Computed values

Crystal	Symmetry	Theory	CBM effective mass [m₀]
Nb4O15Sr5	P-3m1, #164	r²SCAN	0.86